First-principles data

A Cl atom (bonded to Hf; one of 2 alike) of intact adsorbed HfCl4 on clean (110)-oriented In0.5Ga0.5As surface (coverage 0.69 per nm²) was studied in PBEsol ΔSCF on r²SCAN+rVV10 geometries (remark: its lab check passed, but had no case like this; the alloy is an ordered stand-in), where its core-level Cl 2p3/2 binding energy (from the vacuum level of the adsorbate-free surface, calibrated to one measured line) equals 203.58 eV.
Within HSE06 ΔSCF on r²SCAN+rVV10 geometries, a Cl atom (bonded to Al) of intact adsorbed AlCl3 on hydroxylated wurtzite ZnO(0001), with 5.6 bridging OH per nm² (coverage 0.92 per nm²) (remark: its lab check passed, but had no case like this; the slab has an unscreened polarization field; partly dissociated, with a bond stretched by over 18%; the slab's own field lowers the top's lines by roughly 0.2 eV against the substrate's; at best metastable, as a reacted form is lower; a bond of the surface opens) is found to have a core-level Cl 2p3/2 binding energy (from the vacuum level of the adsorbate-free surface, calibrated to one measured line) of 201.75 eV.
Within rev-vdW-DF2, SiH2I adsorbed on Si-terminated PtSi(011) (axes b < a < c) precovered with 3.8 CH3 per nm² (1.58 nm² cell) (remark: this method missed its lab check on clean surfaces) is found to have a formation energy (against SiH4(g), HI(g) and H2(g)) of -1.79 eV and a change in adsorption energy from the clean surface (positive if weaker) of 0.00 eV.
Cobalt on a lattice site (CoGe) in α-Ge (at the measured lattice, charge -1, spin 1, about C3v symmetry, nucleus: Ge with 1 Co at 2.36 Å and 3 Ge at 2.43 to 2.47 Å, 2.36 Å from the atom with the most spin, mean of 3 alike) was studied in HSE (remark: sensitive to the k-mesh; the isotropic part lacks core polarization), where its principal ⁷³Ge hyperfine value (smallest in size) equals -9.09 MHz, its principal ⁷³Ge hyperfine value (middle in size) equals -11.3 MHz and its principal ⁷³Ge hyperfine value (largest in size) equals -11.4 MHz.
Ge at the Σ11 (113)[1-10] symmetric tilt grain boundary in fcc Ir (one solute atom per 0.86 nm²) was studied in GGA-PBEsol (remark: the same calculation in r2SCAN missed its lab check), where its segregation energy from a substitutional site in bulk Ir (negative if bound) (most stable site) equals -0.58 eV.
Al(C2H5)3 adsorbed on Al-terminated Al3Ti(110) precovered with 7.1 Br per nm² (1.4 nm² cell) was studied in RPBE//rev-vdW-DF2 (remark: the same calculation in rev-vdW-DF2 missed its lab check on clean surfaces; the surface itself rearranges; the layer has a lower arrangement that the search missed; the search may have missed a lower arrangement of the layer; may include a further rebuilding of the surface), where its adsorption energy (negative if bound) equals 0.38 eV.
Within r²SCAN on r²SCAN+rVV10 geometries, an F atom (bonded to Ta; F-Ta 1.85 Å) of intact adsorbed TaF5 on Si(100)-(2×1) with every dimer capped by one OH and one H, the OH groups aligned on one side of the row (coverage 0.85 per nm²) (remark: the surface is metastable, as it has a lower form; less sure, as electrons probably drifted into a level that the hole pulls down) is found to have a Bader charge of F (with the core hole, counting its charge) of 0.07 e and an adsorbate's gain of Bader electrons with the core hole (which overstates the charge transfer) of 0.20.
Within r²SCAN, a Zn atom (bonded to 4 O at 1.90 to 2.10 Å) in amorphous mixed oxide of indium, gallium and zinc in the atomic proportions 2:1:2 (defect-free, quenched sample 5) (remark: such values missed their lab check; a learned potential made the glass) is found to have a quadrupole coupling C_Q of ⁶⁷Zn of 21.4 MHz and a field-gradient asymmetry η of 0.82.
(Mg, W) co-doped CaTiO3 perovskite (1 Mg and 1 W on Ti sites per 8 f.u.) (lowest arrangement found, stress-free, space group P1, pseudocubic axes a ≤ b ≤ c) was studied in PBEsol on r²SCAN+rVV10 geometries (remark: this method missed its lab check), where its optical permittivity along a equals 5.74, its optical permittivity along b equals 5.79 and its optical permittivity along c equals 5.70.
the reaction Al(CH3CH(CH2)CH3)3Cl* + ZrCl3* → Al(CH3CH(CH2)CH3)2Cl* + Zr(CH3CH(CH2)CH3)Cl3* on Al-terminated D023-ZrAl3(110) was studied in RPBE//rev-vdW-DF2 (remark: this method puts whole depositions too far uphill), where its reaction energy (each species adsorbed separately) equals -0.43 eV.
Within r²SCAN on r²SCAN+rVV10 geometries, a Cl atom (bonded to 2 La of the surface; accepting 3 H bonds from O) of reacted SiMe3Cl (split into C3H9Si (on O) and Cl (on La)) on hydroxylated hexagonal La2O3(0001), with 10.0 OH per nm² (coverage 0.83 per nm²) (remark: one of several forms of this termination; the surface is metastable, as it has a lower form; other products may be lower; a little less sure, as it converged slowly) is found to have a Bader charge of Cl (with the core hole, counting its charge) of 0.00 e and an adsorbate's gain of Bader electrons with the core hole (which overstates the charge transfer) of 0.16.
Within rev-vdW-DF2, the band of the wag of CH2 bonded to two C (mixed with the bend of CH bonded to two C and Ru; C-C stretch of CH bonded to two C and Ru; one mode per cell) at the reacting site after the step N-H* + Ru(EtCp)(dmpd) → N-Ru(EtCp)* + Hdmpd (dmpd = 2,4-dimethylpentadienyl) on NH2/NH-terminated β-Si3N4(0001) (6.0 NH2 nm⁻², 6.0 NH nm⁻²) (1.5 nm² cell) (remark: not checked against measurements; the product may have lower forms) is found to have an infrared intensity (per cell, field normal to the surface) of 4.5 km/mol.